Computed values

At the r2SCAN level, the v_Al defect in Al3Ni [#62] (remark: this method missed its lab check on diffusion in compounds) shows an activation energy for migration along [100] of 0.64 eV, a sum of defect formation energy and migration barrier along a, stoichiometric crystal at 300 °C of 2.14 eV, a migration energy along the b axis of 0.57 eV, an activation energy for diffusion along b (formation + migration), stoichiometric crystal at 300 °C of 2.07 eV, a migration energy E_m (∥ c) of 0.47 eV and a Q∥c (formation plus migration), stoichiometric crystal at 300 °C of 1.98 eV.
According to RPBE, the V adatom on the Si/V-terminated C40-VSi2(0001) surface (without surface reconstruction) (remark: the same calculation in r2SCAN missed its lab check on pure metals' adatoms; its lowest form is V on Si's site plus Si adatom; a lower path may exist; uses lower magnetic states in which it wasn't relaxed; this ideal face wouldn't be stable in equilibrium; the path runs obliquely to this direction) has a migration energy along the slower of two perpendicular surface directions of 2.07 eV, an activation energy of diffusion, formation plus migration (along the slower of two perpendicular surface axes, stoichiometric crystal at 300 °C) of 2.95 eV, a migration barrier counted from the lowest metastable state on its path (along the slower of two perpendicular surface axes) of 1.71 eV, a saddle-point energy relative to the unreconstructed defect (along the slower of two perpendicular surface axes) of 0.65 eV, a migration barrier E_m along the faster of two orthogonal in-plane axes of 2.07 eV and an activation energy of diffusion, formation plus migration (along the faster of two perpendicular surface axes, stoichiometric crystal at 300 °C) of 2.95 eV.
At the r2SCAN level, the Al atom adsorbed on Al-terminated D022-Al3Hf(001) (most stable rearrangement of the surface atoms found with 1×1 periodicity) (remark: this method missed its lab check on pure metals' adatoms) shows a diffusion barrier E_m of 0.80 eV, a total activation energy of diffusion (E_form + E_mig), stoichiometric crystal at 300 °C of 1.12 eV and a migration barrier counted from the lowest metastable state on its path of 0.58 eV.
According to PBEsol, migration of the F_O–v_O pair in theta-Al2O3 [#12] (path: the lowest for long-range travel along one line, charge +3) (remark: the pair may not be bound; not checked against measurements) has a migration barrier E_m of 1.78 eV.